Simulation summary

At the PBEsol level, the (110) surface of SnAgAu2 (#63) (10.2 Å film) (remark: doubtful) shows a WF of 4.67 eV.
According to PBEsol, the (010) surface of RuIrO4 (Cmmm) (6.3 Å film) has a WF of 5.93 eV.